GGA-PBEsol run on 4-atom cobalt cluster supported on bare β-Si3N4(0001), lowest-energy geometry found, no chemical reaction with the support (remark: the same calculation in r2SCAN+rVV10 missed its lab check; the surface is metastable, as it has a lower form) finished: E_b/n relative to isolated adatoms (positive = attractive) = 0.07 eV, energy required to detach a single atom from the cluster onto the bare surface as an isolated adatom = -0.04 eV, formation energy per atom with respect to bulk metal = 0.63 eV, energy released per atom on forming the adsorbed cluster from free gas-phase atoms (positive if exothermic) = 5.19 eV, ΔE of fission into supported clusters of size 2 and 2 = 0.31 eV
r2SCAN+rVV10 run on Ru 6-atom cluster on α-cristobalite SiO2(101) with 4.9 F per square nanometre, lowest-energy geometry found, no chemical reaction with the support (remark: this method missed its lab check; rests on an intact structure that is metastable against reacting with the surface) finished: E_b/n relative to isolated adatoms (positive = attractive) = 2.99 eV, formation energy per atom with respect to bulk metal = 3.17 eV, energy released per atom on forming the adsorbed cluster from free gas-phase atoms (positive if exothermic) = 3.50 eV, ΔE of fission into supported clusters of size 4 and 2 = 5.99 eV, ΔE of fission into supported clusters of size 3 and 3 = 5.35 eV
GGA-PBEsol run on Ru_6 cluster supported on bare rutile TiO2(110), lowest-energy geometry found, no chemical reaction with the support (remark: the same calculation in r2SCAN+rVV10 missed its lab check; depends on the slab's thickness) finished: E_b/n relative to isolated adatoms (positive = attractive) = 2.17 eV, energy required to detach a single atom from the cluster onto the bare surface as an isolated adatom = 3.35 eV, formation energy per atom with respect to bulk metal = 2.29 eV, energy released per atom on forming the adsorbed cluster from free gas-phase atoms (positive if exothermic) = 5.48 eV, ΔE of fission into supported clusters of size 4 and 2 = 3.66 eV, ΔE of fission into supported clusters of size 3 and 3 = 5.05 eV
r2SCAN+rVV10 run on 3-atom Al cluster on CH3-covered Si(111) with full coverage of one CH3 on each top-layer Si atom, lowest-energy geometry found, no chemical reaction with the support (remark: this method missed its lab check) finished: E_b/n relative to isolated adatoms (positive = attractive) = 1.26 eV, energy required to detach a single atom from the cluster onto the bare surface as an isolated adatom = 2.21 eV, formation energy per atom with respect to bulk metal = 2.25 eV, energy released per atom on forming the adsorbed cluster from free gas-phase atoms (positive if exothermic) = 1.49 eV
r2SCAN+rVV10 run on Ir_3 on Mo(110)-(2×1)-O (0.5 ML, threefold hollow sites), energetically lowest form found, including reactive binding to the surface (remark: this method missed its lab check; may include a change of the surface itself; it reacts with the surface, and a lower structure may well be missing) finished: E_b/n relative to isolated adatoms (positive = attractive) = 1.01 eV, formation energy per atom with respect to bulk metal = 0.76 eV, energy released per atom on forming the adsorbed cluster from free gas-phase atoms (positive if exothermic) = 6.82 eV
rev-vdW-DF2 run on Pd_5 cluster on the clean GaN(10-10) surface, lowest-energy geometry found, no chemical reaction with the support (remark: the same calculation in r2SCAN+rVV10 missed its lab check) finished: E_b/n relative to isolated adatoms (positive = attractive) = 0.48 eV, energy required to detach a single atom from the cluster onto the bare surface as an isolated adatom = 0.98 eV, formation energy per atom with respect to bulk metal = 0.84 eV, energy released per atom on forming the adsorbed cluster from free gas-phase atoms (positive if exothermic) = 3.19 eV, ΔE of fission into supported clusters of size 3 and 2 = 1.32 eV
r2SCAN+rVV10 run on cluster of 2 Ag atoms on Ru(0001), lowest-energy geometry found, no chemical reaction with the support (remark: this method missed its lab check; the program warned about an electronic state) finished: E_b/n relative to isolated adatoms (positive = attractive) = 0.06 eV, energy required to detach a single atom from the cluster onto the bare surface as an isolated adatom = 0.12 eV, formation energy per atom with respect to bulk metal = 0.10 eV, energy released per atom on forming the adsorbed cluster from free gas-phase atoms (positive if exothermic) = 3.07 eV
r2SCAN+rVV10 run on tantalum cluster (n = 2) on a bare WC(0001) substrate with an tungsten-terminated surface, lowest-energy geometry found, no chemical reaction with the support (remark: this method missed its lab check) finished: E_b/n relative to isolated adatoms (positive = attractive) = 0.26 eV, energy required to detach a single atom from the cluster onto the bare surface as an isolated adatom = 0.52 eV, formation energy per atom with respect to bulk metal = 1.39 eV, energy released per atom on forming the adsorbed cluster from free gas-phase atoms (positive if exothermic) = 6.92 eV
RPBE run on Ru_6 on TiN(111):NH, with NH in all sites of the next N layer, lowest-energy geometry found, no chemical reaction with the support (remark: the same calculation in r2SCAN+rVV10 missed its lab check; rests on an intact structure that is metastable against reacting with the surface; an idealized termination) finished: E_b/n relative to isolated adatoms (positive = attractive) = 1.03 eV, energy required to detach a single atom from the cluster onto the bare surface as an isolated adatom = 2.12 eV, formation energy per atom with respect to bulk metal = 2.47 eV, energy released per atom on forming the adsorbed cluster from free gas-phase atoms (positive if exothermic) = 3.50 eV, ΔE of fission into supported clusters of size 4 and 2 = 3.56 eV, ΔE of fission into supported clusters of size 3 and 3 = 3.96 eV
GGA-PBEsol run on cluster of 2 Zn atoms on W(110), lowest-energy geometry found, no chemical reaction with the support (remark: the same calculation in r2SCAN+rVV10 missed its lab check) finished: E_b/n relative to isolated adatoms (positive = attractive) = 0.09 eV, energy required to detach a single atom from the cluster onto the bare surface as an isolated adatom = 0.17 eV, formation energy per atom with respect to bulk metal = -0.33 eV, energy released per atom on forming the adsorbed cluster from free gas-phase atoms (positive if exothermic) = 1.92 eV
RPBE run on cluster of 4 Ni atoms on Ta(110), lowest-energy geometry found, no chemical reaction with the support (remark: the same calculation in r2SCAN+rVV10 missed its lab check) finished: E_b/n relative to isolated adatoms (positive = attractive) = 0.04 eV, energy required to detach a single atom from the cluster onto the bare surface as an isolated adatom = 0.07 eV, formation energy per atom with respect to bulk metal = -0.45 eV, energy released per atom on forming the adsorbed cluster from free gas-phase atoms (positive if exothermic) = 4.58 eV, ΔE of fission into supported clusters of size 2 and 2 = 0.13 eV
GGA-PBEsol run on 6-atom molybdenum cluster supported on bare β-Mo2N(001), lowest-energy geometry found, no chemical reaction with the support (remark: the same calculation in r2SCAN+rVV10 missed its lab check) finished: E_b/n relative to isolated adatoms (positive = attractive) = 0.92 eV, energy required to detach a single atom from the cluster onto the bare surface as an isolated adatom = 1.38 eV, formation energy per atom with respect to bulk metal = 1.33 eV, energy released per atom on forming the adsorbed cluster from free gas-phase atoms (positive if exothermic) = 5.79 eV
rev-vdW-DF2 run on a 3-atom Al cluster on bare MgO(100), lowest form found, unreacted with the surface (remark: the same calculation in r2SCAN+rVV10 missed its lab check) finished: E_b/n relative to isolated adatoms (positive = attractive) = 0.80 eV, energy required to detach a single atom from the cluster onto the bare surface as an isolated adatom = 1.19 eV, formation energy per atom with respect to bulk metal = 1.31 eV, energy released per atom on forming the adsorbed cluster from free gas-phase atoms (positive if exothermic) = 2.04 eV
GGA-PBEsol run on Sb6 cluster on defective freestanding 1L-MoS2, with 1 of every 16 top-face S atoms missing, lowest-energy geometry found, no chemical reaction with the support (remark: the same calculation in r2SCAN+rVV10 missed its lab check; each separated part has a vacancy of its own) finished: E_b/n relative to isolated adatoms (positive = attractive) = -0.70 eV, energy required to detach a single atom from the cluster onto the bare surface as an isolated adatom = -0.64 eV, ΔE of fission into supported clusters of size 4 and 2 = 0.66 eV, ΔE of fission into supported clusters of size 3 and 3 = 1.29 eV
r2SCAN+rVV10 run on 3-atom Cu cluster on θ-TaN(0001) with a full layer of NH in the sites of the next N, lowest-energy geometry found, no chemical reaction with the support (remark: this method missed its lab check; the program warned about an electronic state; the slab's magnetism may be an artefact; an idealized termination) finished: E_b/n relative to isolated adatoms (positive = attractive) = 0.42 eV, energy required to detach a single atom from the cluster onto the bare surface as an isolated adatom = 1.27 eV, formation energy per atom with respect to bulk metal = 1.73 eV, energy released per atom on forming the adsorbed cluster from free gas-phase atoms (positive if exothermic) = 2.41 eV
GGA-PBEsol run on Mo_5 cluster on graphene, lowest-energy geometry found, no chemical reaction with the support (remark: the same calculation in r2SCAN+rVV10 missed its lab check; the program warned about an electronic state) finished: E_b/n relative to isolated adatoms (positive = attractive) = 3.57 eV, energy required to detach a single atom from the cluster onto the bare surface as an isolated adatom = 4.51 eV, formation energy per atom with respect to bulk metal = 3.14 eV, energy released per atom on forming the adsorbed cluster from free gas-phase atoms (positive if exothermic) = 3.98 eV, ΔE of fission into supported clusters of size 3 and 2 = 4.80 eV
rev-vdW-DF2 run on a 3-atom Cu cluster on bare monoclinic HfO2(-111), lowest form found, unreacted with the surface (remark: the same calculation in r2SCAN+rVV10 missed its lab check) finished: E_b/n relative to isolated adatoms (positive = attractive) = 0.86 eV, energy required to detach a single atom from the cluster onto the bare surface as an isolated adatom = 0.79 eV, formation energy per atom with respect to bulk metal = 1.47 eV, energy released per atom on forming the adsorbed cluster from free gas-phase atoms (positive if exothermic) = 2.13 eV
rev-vdW-DF2 run on Pd_6 cluster on the clean AlN(10-10) surface, lowest-energy geometry found, no chemical reaction with the support (remark: the same calculation in r2SCAN+rVV10 missed its lab check; a larger cell may hold a lower, longer shape) finished: E_b/n relative to isolated adatoms (positive = attractive) = 0.51 eV, energy required to detach a single atom from the cluster onto the bare surface as an isolated adatom = 0.83 eV, formation energy per atom with respect to bulk metal = 0.68 eV, energy released per atom on forming the adsorbed cluster from free gas-phase atoms (positive if exothermic) = 3.34 eV, ΔE of fission into supported clusters of size 4 and 2 = 1.41 eV, ΔE of fission into supported clusters of size 3 and 3 = 1.76 eV
RPBE run on Ti_2 on clean tetragonal W2N(001) (β-Mo2N structure), lowest-energy geometry found, no chemical reaction with the support (remark: the same calculation in r2SCAN+rVV10 missed its lab check; rests on an intact structure that is metastable against reacting with the surface; the surface is metastable, as it has a lower form) finished: E_b/n relative to isolated adatoms (positive = attractive) = 0.11 eV, energy required to detach a single atom from the cluster onto the bare surface as an isolated adatom = 0.21 eV, formation energy per atom with respect to bulk metal = 0.34 eV, energy released per atom on forming the adsorbed cluster from free gas-phase atoms (positive if exothermic) = 4.47 eV
GGA-PBEsol run on a 5-atom Sn cluster on Ti(0001), lowest form found, unreacted with the surface (remark: the same calculation in r2SCAN+rVV10 missed its lab check; the program warned about an electronic state; the slab's magnetism may be an artefact) finished: E_b/n relative to isolated adatoms (positive = attractive) = 0.14 eV, energy required to detach a single atom from the cluster onto the bare surface as an isolated adatom = 0.14 eV, energy released per atom on forming the adsorbed cluster from free gas-phase atoms (positive if exothermic) = 4.70 eV, ΔE of fission into supported clusters of size 3 and 2 = 0.11 eV
rev-vdW-DF2 run on a 2-atom Ti cluster on monolayer 1T-HfS2, lowest form found, unreacted with the surface (remark: the same calculation in r2SCAN+rVV10 missed its lab check) finished: E_b/n relative to isolated adatoms (positive = attractive) = -0.06 eV, energy required to detach a single atom from the cluster onto the bare surface as an isolated adatom = -0.12 eV, formation energy per atom with respect to bulk metal = 0.76 eV, energy released per atom on forming the adsorbed cluster from free gas-phase atoms (positive if exothermic) = 4.63 eV
rev-vdW-DF2 run on a 6-atom Al cluster on monolayer h-BN, lowest form found, unreacted with the surface (remark: the same calculation in r2SCAN+rVV10 missed its lab check) finished: E_b/n relative to isolated adatoms (positive = attractive) = 1.68 eV, energy required to detach a single atom from the cluster onto the bare surface as an isolated adatom = 2.55 eV, formation energy per atom with respect to bulk metal = 1.35 eV, energy released per atom on forming the adsorbed cluster from free gas-phase atoms (positive if exothermic) = 2.00 eV, ΔE of fission into supported clusters of size 4 and 2 = 3.48 eV, ΔE of fission into supported clusters of size 3 and 3 = 3.59 eV
r2SCAN+rVV10 run on cluster of 3 In atoms on Co(0001), lowest-energy geometry found, no chemical reaction with the support (remark: this method missed its lab check) finished: E_b/n relative to isolated adatoms (positive = attractive) = 0.04 eV, energy required to detach a single atom from the cluster onto the bare surface as an isolated adatom = 0.10 eV, energy released per atom on forming the adsorbed cluster from free gas-phase atoms (positive if exothermic) = 3.24 eV
r2SCAN+rVV10 run on Ru_6 cluster on monolayer MoSe2, lowest-energy geometry found, no chemical reaction with the support (remark: this method missed its lab check; the program warned about an electronic state; its magnetic state differs between methods) finished: E_b/n relative to isolated adatoms (positive = attractive) = 1.47 eV, energy required to detach a single atom from the cluster onto the bare surface as an isolated adatom = 2.34 eV, formation energy per atom with respect to bulk metal = 2.74 eV, energy released per atom on forming the adsorbed cluster from free gas-phase atoms (positive if exothermic) = 3.93 eV, ΔE of fission into supported clusters of size 3 and 3 = 4.18 eV